transfer of the cyclo-C(CH2CH2)CHCHCHCH ligand from the Ru adatom of Ru(cyclo-C(CH2CH2)CHCHCHCH)* to the Ru(10-11) surface / optB88-vdW//rev-vdW-DF2 (remark: the same calculation in rev-vdW-DF2 missed its lab check; DFT didn't follow the whole path) / intrinsic activation energy of the surface step, from the adsorbed reactant 1.49 eV
a-SiOₓ (x = 1.5, Si44O66 model), reaction Si-O + H2O → Si-OH + H-O of one molecule with one Si-O bond, a single typical 1.64 Å bond between the attacked Si (bound to 4 O) and the leaving O (bound to 2 Si, bond angle 124°) / r2SCAN+rVV10 (remark: the glass is a bond-switching model) / computed E_g (Γ point, unreacted cell without the molecule) 3.39 eV / computed zone-center band gap of the supercell with the intact molecule next to the reaction site 3.34 eV / computed E_g(Γ) of the product cell 3.32 eV
breaking of the Si-N bond by H2F3⁻(aq) in SiN_x modeled as the cluster Si(OH)3-NH2, 3 additional explicit water molecules, 1 M etchant, associative mechanism / PBE0-D3(BJ)/SMD//B3LYP-D4 (remark: this method missed its lab check; the change with temperature is unreliable; ωB97M-V's Si-N barriers are far below those from measured etch rates) / base-10 logarithm of the per-bond Eyring rate in s⁻¹ at 80 °C and an etchant concentration of 1 mol L⁻¹ 8.6
metal-insulator-metal stack of monoclinic (010) HfO2 with (001) TiN electrodes, added O atom (bonded to 3 Hf at 2.10 to 2.20 Å and 1 Ti at 2.16 Å; 2.1 Å into the monoclinic HfO2(010) from the electrode's outer plane) at interstitial O (2.1 Å into the monoclinic HfO2(010) from the electrode's outer plane) in a stack / r2SCAN ΔSCF (remark: atoms' shifts narrowly missed their lab check; one small model of the interface; the stack has a lower, rebuilt form; includes a wider rearrangement of the stack; atoms move off their sites; the shift's zero is unsure by a few tenths of an eV) / ΔBE(O 1s) vs. the defect-free m-HfO2(010) mean at 3–5.5 Å from the metal 0.20 eV
second intermediate in the aqueous cleavage of the Sn-O bond of Sn(OH)3-OGa(OH)2(H2O) (a cluster model of an oxide of In, Ga, Zn or Sn, such as IGZO or ITO) by HCl, 3 further explicit waters, etchant at 1 mol/L, its parts already together, a path on which the metal first binds the new group; at this point: with the bond whole and a new group other than water on the metal / B3LYP-D4/C-PCM / length of the Sn–O bond to the leaving group 2.139 Å / Sn–Cl bond distance (new bond) 2.438 Å / angle between the newly bound group and the leaving group at the reaction center 91 °
Pt (111), bare, reaction MoO2Cl2 → MoO2Cl* + Cl* at a full inhibitor layer of aniline (bound by aniline → aniline*; 1.8 per nm²), less one molecule per cell,, in-plane cell area 1.67 nm², pressure of the gas 10 Pa / transition-state theory on r2SCAN+rVV10 (remark: not checked against measurements; with estimated vibrations) / Arrhenius activation energy of the surface reaction starting from the adsorbed state at 400 °C 0.23 eV / log10 of the pre-exponential factor for the reaction from the adsorbed state in s⁻¹ at 400 °C 13.2 / common logarithm of the forward reaction rate coefficient (per second, from the adsorbed state) at 400 °C 11.5 / base-10 logarithm of the reverse rate coefficient in s⁻¹ at 400 °C 9.9 / log10(forward TOF / s⁻¹) at 400 °C, without the back reaction 4.2
MoH2Cp2 adsorbed on Mo(110) / optB88-vdW//rev-vdW-DF2 (remark: the same calculation in rev-vdW-DF2 missed its lab check on binding energies; some starts fell apart, so it may be short-lived) / adsorption Gibbs free energy ΔG_ads(T, p) at T = 200 °C and p = 10 Pa, harmonic approximation -1.54 eV / adsorption Gibbs free energy ΔG_ads(T, p) at T = 300 °C and p = 10 Pa, harmonic approximation -1.25 eV / adsorption Gibbs free energy ΔG_ads(T, p) at T = 400 °C and p = 10 Pa, harmonic approximation -0.96 eV
amorphous InGaO_x (In/Ga = 1/5), In atom (bonded to 6 O at 2.07 to 2.39 Å), melt-quench model no. 2, without defects / HSE06 on r2SCAN geometries (remark: such values missed their lab check, which had only other elements; a learned potential made the glass) / QCC C_Q for In-115 255 MHz
amorphous SiO2 with a surface Si-CH3 density of 4.1 nm⁻², C atom (in a molecule with no bond to the surface; bonded to H, 2 C and Hf; one of 8 alike) of intact adsorbed Hf(MeCp)2Me(OMe), surface concentration Γ = 0.69 nm⁻² / PBEsol ΔSCF on r2SCAN+rVV10 geometries (remark: its lab check passed, but had no case like this; one small patch, and a learned potential made the glass) / C 1s XPS peak position on a binding-energy scale zeroed at the adsorbate-free surface's vacuum level and calibrated with one measured line 288.91 eV
wurtzite AlN (P63mc), O on N's site, charge +1, no free-carrier scattering, 1e20 defects/cm³, averaged over directions / PBEsol (partly with r2SCAN force constants) + T-matrix and Boltzmann transport (remark: the same calculation in r2SCAN missed its lab check on dopants that give free carriers; the defect's scattering is probably a little low) / lattice thermal conductivity κ_L at 300 K including only the force-constant perturbation of the defect 273 W/m-K
amorphous oxide with a metal composition of In:Ga:Zn = 2:1:3, H atom (neighbours In at 1.75 Å (which has 4 O); nearest O at 2.44 and 2.63 Å) at interstitial H (charge -1; as H on metal; nearest metals In at 1.8 Å, In at 2.5 Å, In at 2.9 Å, In at 3.2 Å and Zn at 3.3 Å) / HSE06 on r2SCAN geometries (remark: such values missed their lab check, which had only other elements; a learned potential made the glass; usually not the lowest form at this charge) / ²H C_Q 0.057 MHz / η_Q 0.06
otherwise H-terminated Si(001)-(2×1) with rebonded SB steps, reaction AsCl3(g) → AsCl2* + Cl* (dissociative adsorption) at two neighbouring rebonded atoms at a step's foot (bare Si and bare Si), 4.73 nm² surface cell / ωB97M-V//r2SCAN+rVV10 (remark: not checked against measurements) / E_ads of the unreacted molecule (negative = bound) -1.67 eV / energy change on going from the separated reactants to the product -3.73 eV
SiClI2(a) → SiI2(a) + Cl(a) step on the C49-TiSi2(021) slab terminated by Si (bulk cell with a < c < b) / harmonic transition-state theory on rev-vdW-DF2 (remark: this method missed its lab check on barriers; the surface itself rearranges; an adsorbate has partly split; the barrier may be far too high, as the path may not begin at the reactant's lowest pose) / decadic logarithm of the forward rate coefficient in s⁻¹ at 200 °C 4.3 / decadic logarithm of the forward rate coefficient in s⁻¹ at 300 °C 5.7 / decadic logarithm of the forward rate coefficient in s⁻¹ at 400 °C 6.7
free-standing (001) slab of polar orthorhombic (Pca21) HfO2 with 6 cation layers, polar axis c, with 1 × (O²⁻ added on the positive face and O²⁻ taken off on the negative face) per 26 Å² cell, faces named by its polarization as cut / HSE06 on r2SCAN+rVV10 geometries (remark: not checked against measurements; the film left that phase as it relaxed, and what it became depends on the search; the k-mesh can miss a band edge) / IP of the P+ surface 8.14 eV / ionization potential (IP) of the negative polar face 8.14 eV / E_vac − E_CBM at the positive polar face 2.83 eV / E_vac − E_CBM at the negative polar face 2.83 eV / computed band gap E_g (counting any surface states) 5.30 eV
tantalum (Im-3m, cubic), sheared along [-1-11] on (112) with all other stress components relaxed to a constant 2 GPa hydrostatic tension, stress and strain in excess of their hydrostatic values / r2SCAN meta-GGA / ΔH_strain at 1.4% shear strain 0.6 meV atom⁻¹ / ΔH_strain at 3.5% shear strain 3.7 meV atom⁻¹ / ΔH_strain at 7% shear strain 15.1 meV atom⁻¹ / ΔH_strain at 10.5% shear strain 32.9 meV atom⁻¹ / ΔH_strain at 14% shear strain 54.6 meV atom⁻¹
electron-impact ion-pair formation from gas-phase InH2(OH2) giving InH(OH2)⁺ and H⁻ / B2GP-PLYP-D3(BJ)//ωB97X-D3(BJ) (remark: not checked against measurements) / reaction threshold energy from thermochemistry at 0 K 8.05 eV
gallium nitride, defect pair of boron incorporated on the gallium sublattice and fluorine incorporated on the nitrogen sublattice, charge +2, Cs symmetry, local vibrational mode: the 2nd highest of 9 / HSE06 at r2SCAN's lattice / harm. freq. 941 cm-1
Fe_Mo–V_S complex in free-standing monolayer 2H-MoS2 / HSE06 hybrid DFT (remark: a hybrid suits the metal reservoir poorly; not checked against measurements) / formation energy when neutral (from bcc Fe, bcc Mo and α-S) 5.42 eV
NiCl2(10-14), ligand transfer Cl* + Si(CH3)3(NMe2) → NMe2* + SiCl(CH3)3, which hands NMe2 to a top Ni atom (originally bonded to 5 Cl), 1.44 nm² cell / HSE06-D3(BJ)//r2SCAN+rVV10 (remark: not checked against measurements; includes a rearrangement after desorption; its electronic state is in doubt) / desorption energy of the gaseous reaction product -0.57 eV
aqueous cleavage of the Si-O bond of C6H18O3Si3 (SMILES C[Si]1(C)O[Si](C)(C)[O:2][Si:1](C)(C)O1, between its mapped atoms) by water, 3 additional explicit water molecules, pure water, direct pathway without an adduct / ωB97M-V/SMD//B3LYP-D4 (remark: this method missed its lab check) / gas-phase electronic energy component of the Gibbs free energy of activation at 25 °C 114.8 kJ mol⁻¹ / solvation part of ΔG_act (continuum model, T = 25 °C) -25.6 kJ mol⁻¹ / ΔZPE‡ at 25 °C -0.7 kJ mol⁻¹ / finite-temperature enthalpy correction to the Gibbs free energy barrier (without ZPVE) at 25 °C -5.1 kJ mol⁻¹ / −TΔS‡ at 25 °C 58.9 kJ mol⁻¹
(0001) surface of β-Si3N4 covered with NH2 (6.0 nm⁻²) and NH (6.0 nm⁻²), reaction N-SiH2(NEt2)* + NH2 → N-SiH(NEt2)* + NH3 (hydrogen abstraction by a radical; following N-H* + SiH2(NEt2)2 → N-SiH2(NEt2)* + HNEt2; the grafted Si is bonded to one NH of the surface), 1.50 nm² supercell / HSE06-D3(BJ)//r2SCAN+rVV10 with a ωB97M-V cluster correction (remark: not checked against measurements) / E(TS) − E(adsorbed reactants) 0.16 eV / ΔE_TS (vs. separated reactants) -0.07 eV / reverse barrier height measured from the adsorbed product state 1.00 eV / effective activation barrier E_eff (maximum height of any state above any preceding state, desorption included) 0.29 eV
gas-phase reaction FeCl3 → FeCl2 + Cl / r2SCAN-D4//PBE0-D3(BJ) / bond dissociation enthalpy (BDE) at 298 K 285.4 kJ mol⁻¹
V_O in a-In-Ga-Zn-O (In:Ga:Zn = 2:1:1), S2 (171-atom structural model) / DD-PBE0 + transition-state theory with r2SCAN prefactors (remark: a learned potential made the glass; not checked against measurements; corrected for the glass's own relaxation) / E_a(D) of the defect (q = +2, 100–400 °C) 1.00 eV / log10 D_0 (cm²/s), q = +2, 100–400 °C -2.2
elementary step CH3CCC(CH3)O* + * → CH3CCCCH3* + O* on RuAl(100) with Al termination / harmonic transition-state theory on RPBE//rev-vdW-DF2 / decadic logarithm of the forward rate coefficient in s⁻¹ at 200 °C -1.8 / decadic logarithm of the forward rate coefficient in s⁻¹ at 300 °C 0.6 / decadic logarithm of the forward rate coefficient in s⁻¹ at 400 °C 2.3 / common logarithm of the rate constant of the back reaction in s⁻¹ per site, at 300 °C and unit coverages -2.1 / log₁₀ of the surface reaction probability per collision from the gas phase at 300 °C -2.3
thermal Al3Ta ALD on Al3Ta(110) with Al termination (first precursor TaF5, second precursor Al(CH3CH(CH2)CH3)3), doses: 10 Pa for 2 s then 100 Pa for 10 s, with 5 s purges / a mean-field microkinetic model on optB88-vdW//rev-vdW-DF2 (worse than guessing on published processes) (remark: this model missed its lab check; no growth of Al3Ta, with solid AlF3 favoured; that may be false, as this functional puts deposition too far uphill; the co-reactant alone keeps depositing its own metal; a gap in growth may be false, as a full layer can jam in the model) / net Al loading per cycle at T = 100 °C 0.00 atoms/nm² / net Ta loading per cycle at T = 100 °C 0.00 atoms/nm² / net Al loading per cycle at T = 200 °C 0.00 atoms/nm² / net Ta loading per cycle at T = 200 °C 0.00 atoms/nm²
gas-phase DEA pathway from BF3(OH2) to F plus a BF2(OH2)⁻ ion consisting of weakly bound subunits / PBE0-D3(BJ)//ωB97X-D3(BJ) (remark: not checked against measurements) / reaction threshold energy from thermochemistry at 0 K 5.76 eV
alpha-alumina (R-3c, rhombohedral), nitrogen interstitial, charge -1, atom: N with 1 O at 1.50 Å and 3 Al at 1.84 to 1.90 Å, part of the defect / r2SCAN meta-GGA / ground-state Bader charge of N -1.36 e
gas-phase reaction SiI3OH → SiI2O + HI / RPBE//PBE0-D3(BJ) (remark: the same calculation in ωB97M-V missed its lab check on main-group barriers; the saddle lies below the separated products) / activation enthalpy at 298 K (one step) 189.7 kJ mol⁻¹
ZrO2 with the monoclinic P21/c structure, Sr acceptors on 3.12% of the cation sublattice, O-site vacancies (1.56%) providing charge compensation, on a (001) polar-phase template at +2% epitaxial strain, in its own energetically favored orientation, one Zr31SrO63 quasirandom configuration / r2SCAN meta-GGA (remark: not checked against measurements) / computed band gap E_g (counting any defect levels) 4.18 eV
cubic indium oxide, defect pair of nitrogen incorporated on the oxygen sublattice and silicon incorporated on the indium sublattice, charge +1, spin 1/2, on the In site with 6 O at a mean 2.19 Å, about C1 symmetry, nucleus: In with 5 O at 2.13 to 2.40 Å and 1 N at 2.14 Å, 2.14 Å from the atom with the most spin / DD-PBE0 on HSE06 geometries (remark: this charge is never the stable one) / e²Qq/h of ¹¹⁵In -167 MHz / spin-up minus spin-down electron count in the atom's Voronoi cell -0.004 electrons
a-MoO3 surface (4.1 OH nm⁻²) representing the native oxide of molybdenum, reaction [C4H9S]* + MoCl5 → Cl* + [C4H9S]MoCl4 at a full inhibitor layer of butanethiol (bound by BuSH + OH* → C4H9S* + H2O; 4.1 per nm²), in-plane cell area 1.46 nm², pressure of the gas 10 Pa / transition-state theory on r2SCAN+rVV10 (remark: not checked against measurements; a lower path may exist; from a constrained structure, not a true saddle; one patch of a glass that a learned potential made; with estimated vibrations) / Arrhenius activation energy of the surface reaction starting from the adsorbed state at 400 °C 1.35 eV / log10 of the pre-exponential factor for the reaction from the adsorbed state in s⁻¹ at 400 °C 12.4 / common logarithm of the forward reaction rate coefficient (per second, from the adsorbed state) at 400 °C 2.2 / log10 of the fraction of impinging molecules that react at 400 °C -9.9
gas-phase dissociative ionization e⁻ + BiMe → Bi⁺ + CH3 + 2 e⁻ / r2SCAN-D4//ωB97X-D3(BJ) (remark: not checked against measurements; an atom's spin-orbit lowering may be too small) / reaction threshold energy from thermochemistry at 0 K 9.14 eV